Calculated properties

## AlRh<sub>2</sub>Mo in P4/mmm, neutral O interstitial (O<sub>i</sub>), 32-atom cell
DFT-HSE06 results
electronic DOS in a window of about ±0.4 eV centered on the Fermi energy: 0.272 states/eV per atom

## SnSr<sub>2</sub>S<sub>3</sub> in C2/c
LAK results
strong-absorption onset (α = 10 μm⁻¹): 2.627 eV
R at 589 nm: 23.72 %
real refractive index (589 nm): 2.899
k (589 nm): 0.000
real refractive index (193 nm): 1.519
k (193 nm): 1.421

## VSnS2Se2 in Cm, I substituting for Se (next to 1 Sn and 2 V), 1 in 12
r²SCAN+D3(BJ) results
a-axis length: 13.43 Å
cell parameter along the b axis: 3.589 Å
cell parameter along the c axis: 6.403 Å
average bond length at the dopant site (3 nearest neighbors): 3.011 Å
atomic volume change ΔΩ/Ω<sub>0</sub>: 3.059 %

## Fe11Co in P-6m2
DFT-HSE06 results
electronic DOS in a window of about ±0.4 eV centered on the Fermi energy: 0.821 states/eV per atom
shear modulus (VRH average): 204.3 GPa
VRH-averaged elastic modulus E: 507.2 GPa
c<sub>11</sub>: 613.2 GPa
c<sub>12</sub>: 208.6 GPa
c<sub>13</sub>: 159.9 GPa

## Fr<sub>2</sub>AsOF<sub>5</sub> in I4mm
DFT (LDA) results
remark: doubtful
directionally averaged hole effective mass (harmonic mean): 2.920 mₑ

## Pd<sub>5</sub>CrP in P4/mmm
DFT-PBEsol results
a-axis length: 3.872 Å
cell parameter along the c axis: 6.748 Å

## IrY<sub>3</sub> in Pnma
TM results
remark: doubtful: it includes the strain energy of another functional's geometry
formation energy per atom: -0.5 eV/atom

## NiLiSO<sub>4</sub>F in P-1, neutral missing O atom (VO) (site 2 of 4), 32-atom cell, from the pure elements
r²SCAN+rVV10 results
formation enthalpy: 3.1 eV

## AuPt<sub>3</sub>La<sub>4</sub> in Pmm2
DFT-r2SCAN results
a-axis length: 4.004 Å
cell parameter along the b axis: 4.627 Å
cell parameter along the c axis: 11.18 Å

## perovskite LuGaO3 in Pnma, (100) surface, 11.0 Å film
HSE12s+SOC results
calculated smallest valence-to-conduction band gap at the same k-point: 4.459 eV

## TiZr<sub>4</sub>HfSi<sub>4</sub> in P4/m, neutral missing Zr atom (VZr), 30-atom cell, from the pure elements
SCAN+rVV10 results
remark: doubtful: it includes the strain energy of another functional's geometry
formation enthalpy: 4.4 eV

## ZnGa4As4S in R3m
DFT-PBEsol results
bulk modulus K: 70 GPa

## K2PbSeTe in P21/m
DFT-PBEsol results
formation energy per atom: -0.8 eV/atom

## GeTiTe3, P substituting for Te in a sheet, 1 in 24
DFT (LDA) results
electronic DOS in a window of about ±0.4 eV centered on the Fermi energy: 0.677 states/eV per atom

## (11-20) CrN surface in P6<sub>3</sub>/mmc, 6.6 Å film
DFT-PBEsol results
remark: doubtful
γ<sub>surf</sub>: 2.9 J m⁻²

## Ag<sub>2</sub>Pt<sub>3</sub> in P1, neutral missing Ag atom (VAg) (site 3 of 4), 30-atom cell, Pt-rich
r²SCAN+SOC results
remark: doubtful: it includes the strain energy of another functional's geometry
formation enthalpy: 1.2 eV

## (110) AuMgBa<sub>2</sub> surface in P4/mmm, 5.7 Å film
DFT-r2SCAN results
electron work function: 2.2 eV

## Rb2LiCrI6 in P-3m1
TASK results
remark: doubtful
m<sub>e</sub>*: 1.30 mₑ

## Ni2Sn3, (0001) film, about 11 Å thick, with Au for the outermost Ni
DFT-HSE06 results
electron work function: 4.2 eV

## ZrS<sub>2</sub> in Fd-3m
DFT-HSE06 results
calculated energy gap: 1.2 eV
experiment: ZrS2 (1T, P-3m1): band gap = 1.68 eV

## Sn<sub>3</sub>Si<sub>5</sub> in P3m1, neutral missing Sn atom (VSn) (next to 4 Sn), 32-atom cell, Sn-rich
DFT-PBEsol results
formation enthalpy: -0.4 eV

## SnTe<sub>2</sub> in P4<sub>2</sub>/nmc
DFT (LDA) results
remark: doubtful: it relaxed to a cell whose proportions differ from the given one's by over 8%
calculated energy gap: 0.0 eV

## (100) Mg<sub>3</sub>S<sub>2</sub>Se surface in Immm, 3.7 Å film
DFT-r2SCAN results
electron affinity (EA): 3.1 eV

## PtK<sub>3</sub>H<sub>5</sub> in P4/mbm
DFT-PBEsol results
a-axis length: 7.292 Å
cell parameter along the c axis: 5.662 Å

## TiSe2, As substituting for Se in a sheet, 1 in 24
DFT-PBEsol results
substitution energy: 1.7 eV

## Zn<sub>7</sub>MgO<sub>8</sub> in C2, neutral missing O atom (VO) (site 4 of 4), 32-atom cell
DD-PBE0 results
calculated width of the largest electronic gap close to E<sub>F</sub>: 3.263 eV
calculated ε(lowest unoccupied) − ε(highest occupied): 3.263 eV

## (100) NbTaN<sub>2</sub> surface in Imm2, 5.8 Å film
SevenNet-l3i5 (machine-learned potential) results
γ<sub>surf</sub>: 2.5 J m⁻²

## Ti2PtSi2 in P4/mbm
rev-vdW-DF2 results
remark: doubtful: it includes the strain energy of another functional's geometry
formation energy per atom: -0.9 eV/atom

## Ni<sub>5</sub>GeS<sub>2</sub> in I4/mmm, neutral antisite Ni on the Ge sublattice (NiGe), 32-atom cell, from the pure elements
DFT-HSE06 results
remark: doubtful: it includes the strain energy of another functional's geometry
formation enthalpy: -0.2 eV

## (111) BiCs<sub>2</sub>F<sub>6</sub> surface in Fm-3m, 5.4 Å film
DFT-HSE06 results
remark: doubtful: it includes the strain energy of another functional's geometry
γ<sub>surf</sub>: 0.0 J m⁻²

## Al<sub>2</sub>AsSb in I-42d, Al-site Pb (PbAl), 1 in 20
DFT-HSE06 results
remark: doubtful: it includes the strain energy of another functional's geometry
substitution energy: 1.9 eV

## InSc<sub>2</sub>N<sub>3</sub> in Pmmn
DFT-PBEsol results
mean atomic volume: 12 Å³ per atom